Simulation summary

Formula	Symmetry	System	Theory	Remark	Result	experimental value
Ga<sub>2</sub>YLaCa<sub>2</sub>O<sub>8</sub>	P2<sub>1</sub>/m, monoclinic	(010) surface	r2SCAN meta-GGA	-	surface energy 1.3 J/m2	-
Fe<sub>6</sub>ZnCa<sub>5</sub>Te<sub>6</sub>O<sub>36</sub>	P3, trigonal	-	r2SCAN+U	the magnetic order is undecided	magnetic moment 0.4 μB/atom	-
Re<sub>8</sub>Ca<sub>7</sub>O<sub>32</sub>	P-4, tetragonal	-	r2SCAN meta-GGA	-	shear modulus 31 GPa; Young's modulus 80 GPa	-
Co<sub>13</sub>Fe<sub>2</sub>	P-1, triclinic	-	r2SCAN meta-GGA	-	theoretical band gap 0.0 eV	-
Ga<sub>3</sub>Mg	I-42d, tetragonal	-	r2SCAN+rVV10	-	formation energy 0.1 eV/atom	-
NaO3	Pcca	-	r2SCAN+rVV10	-	bulk modulus 30 GPa	-
Ni<sub>4</sub>DyLa<sub>3</sub>	P3m1, trigonal	H in an interstitial position	r2SCAN meta-GGA	4f moments left out	binding energy of one added H atom 1.02 eV; volume that one added H atom takes up 0.0 Å³; change of the cell's net moment with one H atom added -0.26 μB	-
AuPd<sub>2</sub>Ni<sub>3</sub>	P-1, triclinic	-	r2SCAN meta-GGA	-	density 12.16 g/cm³; energy above competing phases 52 meV/atom; cohesive energy 4.25 eV/atom; states at Fermi level 0.73 per eV per atom	-
Na<sub>2</sub>Si<sub>2</sub>Se<sub>5</sub>	Cmcm, orthorhombic	-	r2SCAN+rVV10	-	formation energy -0.8 eV/atom	-
PtGe	Cmc2<sub>1</sub>, orthorhombic	-	r2SCAN meta-GGA	-	magnetic moment 0.0 μB/atom	-
TaLuCa<sub>2</sub>O<sub>6</sub>	Pc, monoclinic	(010) surface, against: GaAs	r2SCAN meta-GGA	-	semilocal ionisation energy 6.41 eV; semilocal electron affinity 1.44 eV	-
MgBi<sub>2</sub>O<sub>4</sub>	P4<sub>2</sub>/mbc, tetragonal	-	r2SCAN meta-GGA	-	electronic permittivity 4.59; lowest optical vibration at Γ 29 cm⁻¹; highest vibration at Γ, with the longitudinal shift 703 cm⁻¹	-
Pb2MgZn7Sn2O8	P1	(001) surface	RPBE	relaxed again to a volume 10% larger than its try's	adsorption energy of H by RPBE 0.45 eV; adsorption energy of OH by RPBE 0.37 eV; adsorption energy of H less that of OH by RPBE 0.08 eV	-
MoB2O6	P2/c	(010) surface	r2SCAN+U+rVV10	-	surface energy 0.3 J/m2	-
Zn<sub>3</sub>Li<sub>4</sub>S<sub>5</sub>	I-4m2, tetragonal	-	r2SCAN meta-GGA	-	shear modulus 36 GPa; Young's modulus 91 GPa	-
TaRbF<sub>6</sub>	R-3, rhombohedral	-	r2SCAN meta-GGA	-	magnetic moment 0.0 μB/atom	-
VSb<sub>2</sub>	I4/mcm, tetragonal	-	DFT (PBEsol)	-	magnetic moment 0.0 μB/atom	-
Be<sub>4</sub>SrO<sub>5</sub>	P321, trigonal	-	r2SCAN meta-GGA	-	formation energy -3.0 eV/atom	-
NiZnCuTeO<sub>6</sub>	Ibca, orthorhombic	-	r2SCAN meta-GGA	-	volume 11 Å³/atom	-
Rh<sub>53</sub>Gd<sub>25</sub>	R3, rhombohedral	-	r2SCAN meta-GGA	-	largest atomic moment 7.11 μB; magnetisation 1.47 T; size of the spin polarisation at Fermi level 8 %	-
Sr<sub>4</sub>GeSi<sub>3</sub>O<sub>16</sub>H<sub>8</sub>	C2, monoclinic	-	HSE06 with spin-orbit coupling where it matters, at 300 K	-	density-of-states mass of the electrons in HSE06 0.48 mₑ	-
Bi<sub>2</sub>SnMg	I-42d, tetragonal	-	r2SCAN+rVV10	-	density 6.27 g/cm³; energy above competing phases 99 meV/atom; cohesive energy 2.62 eV/atom; states at Fermi level 0.00 per eV per atom	-
Rb3VSe4	Pnma	(110) surface	r2SCAN+rVV10	-	surface energy 0.3 J/m2	-
Zn2In2N3	P-3m1	-	r2SCAN meta-GGA	-	formation energy 0.0 eV/atom	-
CaCu3V4O12	Im-3	-	r2SCAN meta-GGA	-	magnetic moment 0.1 μB/atom	-
Al<sub>2</sub>InSb<sub>3</sub>	P3m1, trigonal	-	r2SCAN+rVV10	-	density 4.78 g/cm³; energy above competing phases 14 meV/atom; cohesive energy 3.30 eV/atom	-
TiMgBiLaO<sub>6</sub>	R3, rhombohedral	-	r2SCAN meta-GGA	-	magnetic moment 0.0 μB/atom	-
Na<sub>5</sub>TlC<sub>12</sub>(BH<sub>4</sub>)<sub>2</sub>	P2<sub>1</sub>/m, monoclinic	-	r2SCAN+rVV10	-	density 2.57 g/cm³; energy above competing phases 30 meV/atom; cohesive energy 4.87 eV/atom; states at Fermi level 0.19 per eV per atom	-
Au	P4<sub>1</sub>32, cubic	-	r2SCAN+rVV10	-	bulk modulus 151 GPa	Au (Fm-3m): bulk modulus 173.2 GPa (298 K, isothermal)
RuNb<sub>2</sub>	P-3m1, trigonal	-	r2SCAN meta-GGA	-	volume 16 Å³/atom	-
Co<sub>4</sub>CsO<sub>8</sub>	P6<sub>3</sub>/mmc, hexagonal	-	r2SCAN meta-GGA	-	formation energy -1.3 eV/atom	-
cubic AlSb	-	-	r2SCANh	-	formation energy -0.3 eV/atom	formation enthalpy -50.2 kJ/mol